DFT results

When the point defect P<sub>S</sub> (5-fold site) in Y<sub>2</sub>OS<sub>2</sub> (space group P2<sub>1</sub>/c) (1 of 16 replaced) is calculated with DD-r2SCANH, the calculated gap between filled and empty levels is 2.073 eV, the net spin moment of the cell is 1 μB and the largest spin moment on one atom is 0.314 μB.
When a neutral H interstitial in ZrSb (space group Cmcm) (36-atom cell, Sb-rich) is calculated with PET-OMat-S (machine-learned potential), the defect formation energy is -0.79 eV.
We ran SOGGA on the point defect In<sub>Cd</sub> (next to 3 S and 1 Se) in ordered Cd<sub>0.4</sub>Zn<sub>0.6</sub>S<sub>0.2</sub>Se<sub>0.8</sub> (space group R3m) (1 of 8 replaced) and found that its substitution energy is 1.00 eV.
We ran r2SCAN+rVV10 on RuIr2NiAl4 (space group P4mm) and found that its energy of formation is -0.89 eV per atom.